Formula & Space group & Case & Functional & Remark & Result \\
\hline
surface-fluorinated monoclinic HfO$_2$(001) bearing 7.6 bridging fluorine atoms per square nanometer & - & C atom (bonded to 3 H and Si; one of 3 alike) of intact adsorbed SiMe3Cl, coverage 0.95 per nm² & PBEsol ΔSCF on r2SCAN+rVV10 geometries & not checked against measurements; one of several forms of this termination; the surface is metastable, as it has a lower form; at best metastable, as a reacted form is lower & C 1s XPS chemical shift vs. C bonded to 3 H and one Si in gas-phase TMCS -0.25 eV \\
beta-gallia & C2/m & complex of a substitutional Be impurity at the Ga site and a substitutional Ti impurity at the Ga site (Be$_{\mathrm{Ga}}$–Ti$_{\mathrm{Ga}}$), charge +1, spin 1/2, on the Ga site with 4 O at a mean 1.84 Å and the Ga site with 6 O at a mean 2.00 Å, about Cs symmetry, nucleus: Be with 4 O at 1.59 to 1.92 Å, part of the defect, 1.92 Å from the atom with the most spin & r2SCAN on HSE06 geometries & - & ⁹Be Fermi contact parameter 3.02 MHz; ⁹Be anisotropic hyperfine parameter b (A∥ = a + 2b) -0.95 MHz; ⁹Be quadrupole coupling constant 1.07 MHz; net unpaired spin inside the atomic Voronoi polyhedron -0.009 electrons \\
non-crystalline In–Ga–Zn oxide with [In]:[Ga]:[Zn] = 10:1:1 & - & O atom (bonded to 3 In; to 4 In without the defect; 3.84 Å from the defect) at an O vacancy (charge +2; the missing O was bonded to 2 In and 1 Ga; nearest metals Ga at 1.3 Å, In at 2.4 Å, In at 2.5 Å, Zn at 2.9 Å and In at 3.3 Å) & r²SCAN & such values missed their lab check; a learned potential made the glass; includes a lasting rearrangement of the glass & electric quadrupole coupling constant C_Q of the O-17 nucleus 3.24 MHz; electric-field-gradient (EFG) asymmetry η 0.68 \\
reaction Rh(EtCp)(CO)2* → Rh(cyclo[C(CHCH3)CHCHCHCH])(CO)2* + H* on Rh(111) precovered with 7.6 CO per nm² & - & 1.57 nm² cell & r2SCAN+rVV10//rev-vdW-DF2 & the same calculation in rev-vdW-DF2 missed its lab check on clean surfaces' barriers; the slab's lower magnetic state isn't used & E$_a$ from the adsorbed reactant 0.56 eV; ΔE$_a$,app (covered − clean), with gas-phase reference states 0.39 eV \\
Zn$_2$SnO$_4$ (P$_{4122}$) with Ce replacing 12.5% of the Zn atoms, i.e. 3.1×10²¹ Ce atoms per cm³ & - & periodic array of neutral dopants, site beside 4 O, at the undoped r2SCAN lattice, no spin-orbit coupling & r²SCAN & not checked against measurements & mean energy of the second-lowest majority-spin Ce f level in the conduction band (above the valence band edge) 4.95 eV; bottom of the second-lowest majority-spin Ce f level in the conduction band (above the valence band edge) 4.40 eV; top of the second-lowest majority-spin Ce f level in the conduction band (above the valence band edge) 5.77 eV; filling of the second-lowest majority-spin Ce f level in the conduction band 0.0 %; share on Ce of the second-lowest majority-spin Ce f level in the conduction band 86 % \\
reaction HCl* → Cl* + H* on Ni-terminated δ-Ni2Si(100) (axes b < a < c) precovered with 2.9 PF3 per nm² & - & 1.05 nm² cell & harmonic transition-state theory on RPBE//rev-vdW-DF2 & any barrier to entering the layer is left out & log10 of the unblocked reaction probability per gas-surface encounter at 300 °C (no blocking by the layer) -3.4 \\
amorphous InGaO_x (In/Ga = 1/5) & - & O atom (of a hydroxyl; neighbours Ga at 1.95 Å (which has 5 O), Ga at 2.18 Å (5 O); H at 0.965 Å; 0.97 Å from the defect) at interstitial H (charge -1; as a hydroxyl; nearest metals Ga at 2.6 Å, Ga at 2.7 Å, Ga at 2.8 Å, Ga at 2.9 Å and Ga at 3.0 Å) & LAK on r2SCAN geometries & such values missed their lab check; a learned potential made the glass; metals trap two of the electrons, and in HSE06 such forms are almost never as stable as charge +1; includes a lasting rearrangement of the glass & electric quadrupole coupling constant C_Q of the O-17 nucleus -7.23 MHz; electric-field-gradient (EFG) asymmetry η 0.30 \\
diffusion of the pair of substitutional Sb and a vacancy on Si sites along the coincidence interface of C54 TiSi2(001) with Si-terminated 3C-SiC(111) & - & matched at 3:7 surface cells, rotated by 10.7°, SiC strained by 1.6% and 1%, with a the shortest axis and c the longest & GGA-PBEsol & the same calculation in r2SCAN missed its lab check; an idealized interface & segregation energy referenced to the identical defect in bulk TiSi$_2$ (negative values favor segregation) -2.03 eV \\
decomposition of adsorbed Al(CH$_3$)F$_2$ to adsorbed AlF$_2$ and adsorbed CH$_3$ on the Mo(110) surface & - & - & harmonic transition-state theory on RPBE//rev-vdW-DF2 & no saddle, as the path falls straight to the products & log10 k$_{fwd}$ (s⁻¹) at 200 °C 7.2; log10 k$_{fwd}$ (s⁻¹) at 300 °C 7.9; log10 k$_{fwd}$ (s⁻¹) at 400 °C 8.5; log10 k$_b$ (s⁻¹ per site, unit coverages) at 300 °C 7.0; log₁₀ of the surface reaction probability per collision from the gas phase at 300 °C -0.4 \\
surface step Al(CH$_3$)$_2$Cl$_2$* + NiCl* → Al(CH$_3$)Cl$_2$* + Ni(CH$_3$)Cl* on the aluminum-terminated (10-11) face of Ni$_2$Al$_3$ & - & - & RPBE//rev-vdW-DF2 & the saddle is only one stage's, and another may be higher; DFT didn't follow the whole path & reaction barrier referenced to the separately adsorbed reactants 0.43 eV \\
aqueous species TiCl(OH)$_4$²⁻ & - & trigonal bipyramidal, doublet & B3LYP-D4/C-PCM with no outer waters & - & bond length r(O-H) at the H bearing the most positive charge 0.969 Å; ZPVE 131.3 kJ mol⁻¹; coordination number of Ti 5 \\
(Er, F) co-doped rutile TiO$_2$ with 1 Er replacing Ti and 1 F replacing O in 8 formula units & - & lowest arrangement found, stress-free, space group Cm, the ideal rutile cell's axes a ≤ b, single domain at 0 K and fixed strain & DFT-LDA & the same calculation in r2SCAN+rVV10 missed its lab check; functionals disagree on how polar it is; the cell is polar, so this may be a frozen ferroelectric's response; undoped rutile TiO2 comes out much too soft & smallest eigenvalue of the static dielectric tensor 54.2; intermediate principal component of the diagonalized static dielectric tensor 66.3; max. principal static k-value 95.0 \\
a 5-atom Sn cluster on monolayer h-BN & - & unreacted with the surface & rev-vdW-DF2 & the same calculation in r2SCAN+rVV10 missed its lab check & E(heaped or upright) − E(flat-lying) -0.86 eV \\
wurtzite AlN & P63mc & Mn on Al's site, charge 0, spin 2, about C3v symmetry & DD-PBE0 on HSE06 geometries & - & total net spin on aluminum atoms 0.10 electrons; total net spin on manganese atoms 3.76 electrons; total net spin on nitrogen atoms 0.13 electrons \\
gallium monophosphide (GaP) & - & complex of a Ga vacancy and interstitial H (V$_{\mathrm{Ga}}$–H$_{\mathrm{i}}$), charge -1, spin 1/2, about Cs symmetry, nucleus: Ga with 4 P at 2.35 to 2.38 Å, 2.35 Å from the atom with the most spin, mean of 2 alike & PBEsol on HSE06 geometries & the isotropic part lacks core polarization & ⁶⁹Ga isotropic hyperfine coupling -20.0 MHz; ⁶⁹Ga anisotropic hyperfine parameter b (A∥ = a + 2b) 3.02 MHz \\
amorphous GaZnO_x (Ga/Zn = 5/1) & - & O atom (bonded to 3 Ga at 1.84 to 1.87 Å), defect-free, quenched sample 5 & r²SCAN & such values missed their lab check; a learned potential made the glass & electric quadrupole coupling constant C_Q of the O-17 nucleus 4.94 MHz; electric-field-gradient (EFG) asymmetry η 0.26 \\